{"formula": "Gd3UO7", "sg": "P-1", "xc": "r2SCAN+U", "electron effective mass in a direction tilted 2 degrees from the c axis [m₀]": 5.8, "effective electron mass at 23° to the [1−10] direction [m₀]": 45}
{"formula": "YbMn2SbO6", "sg": "P21/c", "xc": "r2SCAN+U", "formation energy from the elements [eV atom⁻¹]": -2.30}
{"formula": "Ca2GeS4", "sg": "Fddd", "xc": "r2SCAN+rVV10", "computed VBM–CBM gap [eV]": 2.40}
{"formula": "ScHf2N2", "sg": "Immm", "xc": "r²SCAN", "ε2^inter(0.5 eV)": 29, "ε2^inter(0.75 eV)": 24, "ε2^inter(1 eV)": 20, "ε2^inter(1.25 eV)": 17, "ε2^inter(1.5 eV)": 14, "ε2^inter(2 eV)": 11}
{"formula": "SrMg2In", "sg": "P4/nmm", "xc": "r²SCAN", "average volume per atom [Å³/atom]": 30.0}
{"formula": "Rh3Sb", "sg": "Pm-3m", "xc": "r²SCAN", "ε2^inter(3 eV)": 19, "ε2^inter(5 eV)": 9.7}
{"formula": "Y2RhPd3Ge4", "sg": "P-4m2", "xc": "r²SCAN", "formation energy from the elements [eV atom⁻¹]": -0.82}
{"formula": "MnTi(BO3)2", "sg": "R-3", "xc": "HSE06", "maximum magnitude of the atomic-sphere moment μ(Mn) [Bohr magnetons]": 4.33}
{"formula": "MnPt5Ag2", "sg": "I4/mmm", "xc": "r²SCAN", "average interband ε₂ between 800 and 2500 nm": 59}
{"formula": "Rb4AuCl3", "sg": "Cmmm", "xc": "r2SCAN+rVV10", "conduction-band density-of-states effective mass [m₀]": 1.6, "electron effective density of states (Nc) at 300 K [cm⁻³]": 4.9e+19, "E_CB2 − E_CB1 [eV]": 0.54, "hole effective mass mh* [m₀]": 3.2, "mh* (DOS) [m₀]": 7.8, "hole effective density of states (Nv) at 300 K [cm⁻³]": 5.5e+20}
{"formula": "Cr2SiB2", "sg": "Cmmm", "xc": "r²SCAN", "per-atom electron population of the occupied Cr(3d) states": 5.4, "DOS-weighted average of E − EF over occupied Cr 3d states [eV]": -2.70, "per-atom electron population of the occupied Si(3p) states": 2.5, "DOS-weighted average of E − EF over occupied Si 3p states [eV]": -5.65, "per-atom electron population of the occupied B(2p) states": 2.6, "DOS-weighted average of E − EF over occupied B 2p states [eV]": -6.16}
{"formula": "ordered TlBr0.25Cl0.75", "sg": "Pmmm", "xc": "r2SCAN+rVV10", "computed VBM–CBM gap [eV]": 2.13}
{"formula": "Ba3Ga2O6", "sg": "I4/mmm", "xc": "r2SCAN+SOC", "spin-splitting energy ΔE (VB) [meV]": 0.00, "valence-band spin-splitting constant [eV Å]": 0.00, "spin splitting of the conduction band [meV]": 0.00, "k-linear conduction-band spin-splitting coefficient [eV Å]": 0.00}
{"formula": "AgAl5", "sg": "P-3m1", "xc": "r²SCAN", "remark": "metallic, and in good metals electrons carry most of the heat", "electronic part of the thermal conductivity at 300 K derived from the electrical resistivity via the W–F law [W m-1 K-1]": 130, "B/G": 3.24, "vl [km s⁻¹]": 5.72, "transverse sound velocity [km s⁻¹]": 2.67, "average acoustic velocity [km s⁻¹]": 3.01, "Debye temperature (ΘD) [K]": 354, "minimum lattice thermal conductivity [W m-1 K-1]": 0.96}
{"formula": "VMnGa2", "sg": "P4/mmm", "xc": "r²SCAN", "PDOS(EF) of vanadium 3d orbitals per eV per atom of V": 0.67, "PDOS(EF) of manganese 3d orbitals per eV per atom of Mn": 0.46, "PDOS(EF) of gallium 4s orbitals per eV per atom of Ga": 0.008, "PDOS(EF) of gallium 4p orbitals per eV per atom of Ga": 0.085}
{"formula": "MgMnAl9", "sg": "P63/mmc", "xc": "r²SCAN", "logarithmic volume derivative of the magnetic moment": 2.76, "bulk modulus B [GPa]": 72.7}